{"compound": "polar orthorhombic (Pca21) Hf0.5Zr0.5O2 with La on 6.25% of the cation sites, Sc on 6.25% of the cation sites and compensating vacancies on 3.12% of the O sites", "system": "stress-free, one quasi-random Hf14Zr14La2Sc2O62 cell, lowest unconstrained path found for polarization reversal in 32 formula units", "method": "r2SCAN", "remark": "not checked against measurements; the polar phase is strongly distorted", "polarization switching barrier [meV per formula unit]": 80.4}
{"compound": "calcium- and hafnium-codoped wurtzite AlN, with 8.33% and 8.33% of cation sites occupied, respectively", "system": "stress-free, one quasi-random Al40Ca4Hf4N48 cell, uniform polarization reversal through the layered hexagonal structure", "method": "r2SCAN", "remark": "not checked against measurements", "polarization switching barrier [meV per formula unit]": 201.1, "E_reversed − E_initial (dopants fixed in place) [meV per formula unit]": 15.9, "Ps = ΔP/2 along the c axis [μC/cm2]": 122.3}
{"compound": "Dy-substituted wurtzite GaN (16.7% cation-site substitution)", "system": "stress-free, one quasi-random Ga40Dy8N48 cell, lowest unconstrained path found for polarization reversal in 48 formula units", "method": "HSE06 on r2SCAN+rVV10 geometries", "remark": "not checked against measurements", "polarization switching barrier [meV per formula unit]": 84.5}
{"compound": "polar o-HfO2 with 6.25% of the cations replaced by Ti", "system": "(001) film at -1% biaxial strain, one quasi-random Hf30Ti2O64 cell, uniform polarization reversal with oxygen crossing the cation planes, through Pbcm", "method": "HSE06 on r2SCAN+rVV10 geometries", "remark": "not checked against measurements", "polarization switching barrier [meV per formula unit]": 171.6}
{"compound": "polar o-HfO2 with 6.25% of the cations replaced by Ce", "system": "stress-free, one quasi-random Hf30Ce2O64 cell, uniform polarization reversal with the polar and spacer layers swapping roles", "method": "PBEsol", "remark": "not checked against measurements; another path to the same state is lower", "polarization switching barrier [meV per formula unit]": 82.2}
{"compound": "polar o-ZrO2 with 6.25% of the cations replaced by Ce", "system": "(111) film at -3% biaxial strain, one quasi-random Zr30Ce2O64 cell, uniform polarization reversal through the tetragonal structure", "method": "HSE06 on r2SCAN+rVV10 geometries", "remark": "not checked against measurements", "polarization switching barrier [meV per formula unit]": 20.3}
{"compound": "polar orthorhombic (Pca21) HfO2 with Al on 6.25% of the cation sites and compensating vacancies on 1.56% of the O sites", "system": "stress-free, one quasi-random Hf30Al2O63 cell, uniform polarization reversal through the tetragonal structure", "method": "PBEsol", "remark": "not checked against measurements; the tetragonal structure is distorted", "polarization switching barrier [meV per formula unit]": 56.1, "E_reversed − E_initial (dopants fixed in place) [meV per formula unit]": 34.3, "Ps = ΔP/2 along the c axis [μC/cm2]": 45.4}
{"compound": "Sc-doped, O-deficient Pca2_1 ZrO2 with Sc on 6.25% of cation sites and O vacancies on 1.56% (charge-compensating) plus 1.56% (uncompensated) of the O sites", "system": "stress-free, one quasi-random Zr30Sc2O62 cell, uniform polarization reversal with oxygen crossing the cation planes, through Pbcm", "method": "HSE06 on r2SCAN+rVV10 geometries", "remark": "not checked against measurements", "polarization switching barrier [meV per formula unit]": 163.4}
{"compound": "Y-substituted wurtzite GaN (4.17% cation-site substitution)", "system": "stress-free, one quasi-random Ga46Y2N48 cell, lowest unconstrained path found for polarization reversal in 48 formula units", "method": "r2SCAN+rVV10", "remark": "not checked against measurements", "polarization switching barrier [meV per formula unit]": 112.3}
{"compound": "Er-substituted wurtzite AlN (8.33% cation-site substitution)", "system": "stress-free, one quasi-random Al44Er4N48 cell, lowest unconstrained path found for polarization reversal in 48 formula units", "method": "r2SCAN", "remark": "not checked against measurements", "polarization switching barrier [meV per formula unit]": 71.5}
{"compound": "polar o-ZrO2 with 6.25% of the cations replaced by Sn", "system": "stress-free, one quasi-random Zr30Sn2O64 cell, uniform polarization reversal with the polar and spacer layers swapping roles", "method": "HSE06 on r2SCAN+rVV10 geometries", "remark": "not checked against measurements; may be too low, as this method's own top may lie elsewhere; another path to the same state is lower", "polarization switching barrier [meV per formula unit]": 30.6}
{"compound": "calcium- and zirconium-codoped wurtzite GaN, with 25% and 25% of cation sites occupied, respectively", "system": "stress-free, one quasi-random Ga24Ca12Zr12N48 cell, lowest unconstrained path found for polarization reversal in 48 formula units", "method": "r2SCAN", "remark": "not checked against measurements", "polarization switching barrier [meV per formula unit]": 40.8}
{"compound": "zinc- and titanium-codoped wurtzite AlN, with 12.5% and 12.5% of cation sites occupied, respectively", "system": "stress-free, one quasi-random Al36Zn6Ti6N48 cell, uniform polarization reversal through the layered hexagonal structure", "method": "HSE06 on r2SCAN+rVV10 geometries", "remark": "not checked against measurements", "polarization switching barrier [meV per formula unit]": 158.5}
{"compound": "polar orthorhombic (Pca21) ZrO2 with Lu on 12.5% of the cation sites and Ta on 12.5% of the cation sites", "system": "stress-free, one quasi-random Zr24Lu4Ta4O64 cell, uniform polarization reversal with the polar and spacer layers swapping roles", "method": "HSE06 on r2SCAN+rVV10 geometries", "remark": "not checked against measurements; may be too low, as this method's own top may lie elsewhere; another path to the same state is lower", "polarization switching barrier [meV per formula unit]": 29.2}
{"compound": "polar orthorhombic (Pca21) HfO2 with Ga on 12.5% of the cation sites and Nb on 12.5% of the cation sites", "system": "stress-free, one quasi-random Hf24Ga4Nb4O64 cell, uniform polarization reversal through the tetragonal structure", "method": "PBEsol", "remark": "not checked against measurements; the tetragonal structure is distorted", "polarization switching barrier [meV per formula unit]": 20.2, "E_reversed − E_initial (dopants fixed in place) [meV per formula unit]": -6.2, "Ps = ΔP/2 along the c axis [μC/cm2]": 44.2}
{"compound": "polar orthorhombic (Pca21) ZrO2 with Gd on 6.25% of the cation sites and compensating vacancies on 1.56% of the O sites", "system": "(111) film at +2% biaxial strain, one quasi-random Zr30Gd2O63 cell, uniform polarization reversal through the tetragonal structure", "method": "r2SCAN+rVV10", "remark": "not checked against measurements; the tetragonal structure is distorted", "polarization switching barrier [meV per formula unit]": 15.7, "E_reversed − E_initial (dopants fixed in place) [meV per formula unit]": 8.3, "Ps = ΔP/2 along the c axis [μC/cm2]": 41.3, "out-of-plane component of the spontaneous polarization (Ps) [μC/cm2]": 23.4}
{"compound": "polar orthorhombic (Pca21) Hf0.5Zr0.5O2 with Si on 6.25% of the cation sites", "system": "(111) film at -1% biaxial strain, one quasi-random Hf15Zr15Si2O64 cell, uniform polarization reversal with the polar and spacer layers swapping roles", "method": "PBEsol", "remark": "not checked against measurements; another path to the same state is lower", "polarization switching barrier [meV per formula unit]": 38.4}
{"compound": "polar orthorhombic (Pca21) ZrO2 with Al on 12.5% of the cation sites and compensating vacancies on 3.12% of the O sites", "system": "stress-free, one quasi-random Zr28Al4O62 cell, lowest unconstrained path found for polarization reversal in 32 formula units", "method": "r2SCAN", "remark": "not checked against measurements; the polar phase is strongly distorted", "polarization switching barrier [meV per formula unit]": 97.4}
{"compound": "wurtzite AlN with Lu on 8.33% of the cation sites", "system": "stress-free, one quasi-random Al44Lu4N48 cell, lowest unconstrained path found for polarization reversal in 48 formula units", "method": "PBEsol", "remark": "not checked against measurements", "polarization switching barrier [meV per formula unit]": 75.3}
{"compound": "oxygen-doped wurtzite Al0.75Sc0.25N (6.25% of the anion sites) with 2.08% compensating cation vacancies", "system": "stress-free, one quasi-random Al35Sc12N45O3 cell, lowest unconstrained path found for polarization reversal in 48 formula units", "method": "PBEsol", "remark": "not checked against measurements", "polarization switching barrier [meV per formula unit]": 67.5}
{"compound": "zinc- and hafnium-codoped wurtzite GaN, with 16.7% and 16.7% of cation sites occupied, respectively", "system": "stress-free, one quasi-random Ga32Zn8Hf8N48 cell, uniform polarization reversal through the layered hexagonal structure", "method": "r2SCAN+rVV10", "remark": "not checked against measurements", "polarization switching barrier [meV per formula unit]": 281.8, "E_reversed − E_initial (dopants fixed in place) [meV per formula unit]": -3.9, "Ps = ΔP/2 along the c axis [μC/cm2]": 123.2}
{"compound": "Gd-substituted wurtzite AlN (8.33% cation-site substitution)", "system": "(0001) film at 0% biaxial strain, one quasi-random Al44Gd4N48 cell, lowest unconstrained path found for polarization reversal in 48 formula units", "method": "HSE06 on r2SCAN+rVV10 geometries", "remark": "not checked against measurements", "polarization switching barrier [meV per formula unit]": 68.3}
{"compound": "polar orthorhombic (Pca21) Hf0.5Zr0.5O2 with Ca on 3.12% of the cation sites and compensating vacancies on 1.56% of the O sites", "system": "(001) film at -3% biaxial strain, one quasi-random Zr16Hf15CaO63 cell, uniform polarization reversal through the tetragonal structure", "method": "LDA", "remark": "not checked against measurements", "polarization switching barrier [meV per formula unit]": 42.5, "E_reversed − E_initial (dopants fixed in place) [meV per formula unit]": 22.4, "Ps = ΔP/2 along the c axis [μC/cm2]": 58.0}
{"compound": "polar orthorhombic (Pca21) HfO2 with Sc on 6.25% of the cation sites and Ta on 6.25% of the cation sites", "system": "stress-free, one quasi-random Hf28Sc2Ta2O64 cell, uniform polarization reversal through the tetragonal structure", "method": "PBEsol", "remark": "not checked against measurements", "polarization switching barrier [meV per formula unit]": 78.2, "E_reversed − E_initial (dopants fixed in place) [meV per formula unit]": -1.0, "Ps = ΔP/2 along the c axis [μC/cm2]": 54.8}